Calculated properties

Compound  Symmetry  System  experiment  Method  Remark  Result
LiTaRuSi  F-43m, No. 216  -  -  DFT-r2SCAN  -  volume 13.6 Å³ per atom
C13H11Br2N2Sb  Cm, No. 8  -  -  LAK  -  calculated band gap 2.23 eV
chalcopyrite silver aluminium sulfide  -  +1% equibiaxial strain in (100)  unstrained AgAlS2 (chalcopyrite, I-42d): band gap = 3.13 eV  PBEsol+D3  -  calculated band gap 2.06 eV
Nb2P3  C2/m, No. 12  -  -  DFT-r2SCAN  -  mean distance from the Nb site to its 6 nearest neighbours 2.536 Å
CuSnBi  R-3m  -  -  rVV10  -  elastic constant C33 60.40 GPa; elastic constant C44 16.47 GPa; Poisson's ratio (Hill average) 0.400; longitudinal speed of sound in a polycrystal 2.878 km/s; transverse speed of sound in a polycrystal 1.177 km/s; elastic Debye temperature 134.5 K
Hf3ZrS5Se3  P3m1  -  -  r2SCAN+D3(BJ)  -  lattice constant a 3.674 Å; lattice constant c 23.95 Å; density 6.072 g/cm³; mean distance to the nearest neighbour 2.584 Å
CaRuSi3  Cmmm, No. 65  -  -  DFT-HSE06  -  volume 18.0 Å³ per atom
Ca2AgHgAs2  P-6m2, No. 187  -  -  DFT-PBEsol  -  volume 22.5 Å³ per atom
Mn3Cu5  P2/m  on the lattice of Mn3Pd5  -  DFT-PBEsol  -  mean distance to the nearest neighbour 2.686 Å; mean distance from the Cu site to its 12 nearest neighbours 2.715 Å
calcium metavanadate  C2/m, No. 12  -2.4% equibiaxial strain in (001)  -  DFT-r2SCAN  -  longest distance from V to its first shell of neighbours 2.017 Å; strain normal to the (001) plane 2.202 %
Cd4AtI7  Cm, No. 8  -  -  rVV10  doubtful  hole mass (harmonic mean over directions) 0.769 m_e
Sc3SbIn2F14  Imm2  at 10 GPa  -  HSE06+BSE  -  binding energy of the lowest direct exciton 1.026 eV; energy of the lowest bright exciton 3.906 eV; refractive index at 589 nm with excitons 1.952
MgCdPt4Ga2  Cmmm  -  -  DFT-PBEsol  -  density of states within about 0.2 eV of the Fermi level 0.243 states/eV per atom
Sn6GeSi5  P3m1  -  -  DFT-r2SCAN  -  formation energy 0.16 eV per atom
K2CdZnF6  Fm-3m  -  -  DFT-HSE06  -  calculated band gap 5.49 eV
Al2SnO5  Pnnm, No. 58  -  -  DFT-r2SCAN  -  mean electron effective mass 0.39 electron masses
half-Heusler TiPtGe  F-43m  -  -  SCAN+rVV10  -  hole mass (harmonic mean over directions) 0.600 m_e
SbO2IF8  P21/c, No. 14  under 8 GPa pressure  -  PET-MAD-S 1.6+D3(BJ) (machine-learned potential)  -  lowest optical phonon at the zone centre (negative if imaginary) 71.16 cm⁻¹
C7H7Cl2CuN7  P-1  at 3 GPa  -  r2SCAN+D3(BJ)  doubtful: two programs disagree under rVV10  longest distance from Cl to its first shell of neighbours 2.793 Å
Mn2CoSn3  Cmmm, No. 65  -  -  RPA@PBEsol  doubtful: it includes the strain energy of another functional's geometry  formation energy -0.09 eV per atom
KAlSiO4  I-4  -1.5% biaxial strain in the (001) plane, other dimensions held  -  mBEEF  -  calculated smallest direct gap 5.579 eV
FeIn2S4  I-4  -1.5% biaxial strain in the (110) plane  -  PBEsol+DMFT  -  largest lasting moment of a d shell in the paramagnet 3.408 μB; largest instantaneous moment of a d shell 3.475 μB
Sr2NH  Fd-3m  -  -  DFT-r2SCAN  -  mean electron effective mass 0.72 electron masses
HgZnSe2  Cm, No. 8  +1.5% strain along [11-20], no Poisson relaxation  -  Stillinger-Weber (force field)  -  energy relative to the unstrained cell 1.787 meV/atom; uniaxial stress, positive in tension 1.536 GPa
Cu2HgSnSTe3  Cm  +3% uniaxial strain along [010]  -  DFT-PBEsol  -  density of states within about 0.2 eV of the Fermi level 0.074 states/eV per atom; energy relative to the unstrained cell 4.148 meV/atom; uniaxial stress, positive in tension 1.671 GPa
IrIn4  Im-3m, No. 229  -  -  DFT (LDA)  -  density of states within about 0.2 eV of the Fermi level 0.805 states/eV per atom
cadmium bromide  -  two-dimensional crystal, in-plane uniaxial ε = +2%, ⊥ shortest lattice translation  -  DFT (LDA)  without LO-TO splitting  highest zone-center phonon frequency 186 cm⁻¹
RbAgSiCl6  P312  -  -  DFT-HSE06  -  calculated smallest direct gap 4.298 eV
FeGeO2  Cm, No. 8  -  -  r2SCAN+rVV10  -  formation energy -1.28 eV per atom
TiPtS3Te  P3m1, No. 156  -  -  LAK  doubtful: it includes the strain energy of another functional's geometry  formation energy -0.88 eV per atom
TaCu3  P63/mmc, No. 194  -  -  SevenNet-0 (machine-learned potential)  -  volume 13.0 Å³ per atom
Sr4AuZn3  Pmm2, No. 25  -  -  r2SCAN+D4+SOC  -  density of states within about 0.2 eV of the Fermi level 0.731 states/eV per atom